Calculated properties

Within SCAN, SnPbSeTe (C2) is found to have an excess enthalpy over a mechanical mixture of Pmm2 Pb₂SeTe and Pmm2 Sn₂SeTe of 0.769 meV/atom. Within DFT-HSE06, Sn₃PbSe₂Te₂ (Fmm2) is found to have an excess enthalpy over a mechanical mixture of Pmm2 Pb₂SeTe and Pmm2 Sn₂SeTe of 4.201 meV/atom.